Calculated properties

Formula  System  Functional  Remark  ns(defect) − ns(no defect) within the same atom's sphere
amorphous gallium zinc oxide with an atomic Ga:Zn ratio of 1:5  Zn atom (with a share of the trapped electrons; neighbours O at 1.99, 2.15 and 2.15 Å; nearest metal Zn at 2.42 Å; 1.63 Å from the defect) at an O vacancy (charge 0; the missing O was bonded to 1 Ga and 2 Zn; nearest metals Zn at 1.6 Å, Zn at 1.6 Å, Ga at 2.4 Å, Zn at 2.7 Å and Zn at 2.8 Å)  r²SCAN  a learned potential made the glass  0.10
amorphous In-Ga-Zn oxide (In:Ga:Zn = 2:1:3)  In atom (with a share of the trapped electrons; neighbours O at 2.16, 2.17 and 2.19 Å; nearest metal Zn at 2.62 Å; 4.66 Å from the defect) at interstitial H (charge -1; as a hydroxyl; nearest metals Zn at 2.1 Å, Zn at 2.3 Å, Zn at 2.4 Å, In at 2.5 Å and In at 2.7 Å)  r²SCAN  a learned potential made the glass; the structure isn't a minimum in HSE06; metals trap two of the electrons, and in HSE06 such forms are almost never as stable as charge +1; includes a lasting rearrangement of the glass  0.17
amorphous indium gallium oxide with an atomic In:Ga ratio of 2:1  Ga atom (with a share of the trapped electrons; neighbours O at 1.90, 1.91 and 1.92 Å; nearest metal Ga at 2.55 Å; 1.57 Å from the defect) at an O vacancy (charge 0; the missing O was bonded to 2 In and 2 Ga; nearest metals Ga at 1.6 Å, Ga at 1.7 Å, In at 2.6 Å, In at 2.8 Å and Ga at 3.4 Å)  r²SCAN  a learned potential made the glass; includes a lasting rearrangement of the glass  0.07
amorphous In2O3  In atom (with a share of the trapped electrons; neighbours O at 2.07, 2.15 and 2.27 Å; nearest metal In at 2.75 Å; 3.99 Å from the defect) at interstitial H (charge -1; as a hydroxyl; nearest metals In at 2.6 Å, In at 2.7 Å, In at 2.7 Å, In at 2.9 Å and In at 2.9 Å)  r²SCAN  a learned potential made the glass; metals trap two of the electrons, and in HSE06 such forms are almost never as stable as charge +1; includes a lasting rearrangement of the glass  0.13